DFT results

| compound | space group | method | remark | formation energy per atom [eV atom⁻¹] | experiment |
|---|---|---|---|---|---|
| Cs2AgGeBr5Cl | I4mm | PET-OMAD-S (machine-learned potential) | - | -1.19 | - |
| rock salt SnTe | - | GGA-PBEsol | - | -0.30 | formation enthalpy -61.2 kJ/mol (NaCl structure (B1), 298 K) |
| In-Sn compound InSn3 | I-42d | HSE | doubtful: it includes the strain energy of another functional's geometry | 0.09 | - |
| Cs3TlF4 | R3m | GGA-PBEsol | - | -2.41 | - |
| Ni-Ga-Cd compound Ni6Ga2Cd | C2/m | HSE | doubtful: it includes the strain energy of another functional's geometry | -0.07 | - |
| silver copper fluoride Ag3CuF8 | R-3m | r²SCAN | - | -1.44 | - |
| Zr3Co2Cu3 | P-62m | GGA-PBEsol | - | -0.23 | - |
| hafnium vanadium nitride HfV2N3 | P21/m | GGA-PBEsol | - | -1.38 | - |
| Sc2GeAt2 | R-3m | OFR2 | doubtful: it includes the strain energy of another functional's geometry | -1.17 | - |
| BaGe3O4 | P-62c | PBEsol+D3(BJ) | doubtful: it includes the strain energy of another functional's geometry | -1.77 | - |
| Pb2GeO4 | P21/c | r²SCAN | - | -1.54 | - |
| Zr2P2Te | Immm | PET-OMat-S (machine-learned potential) | - | -0.92 | - |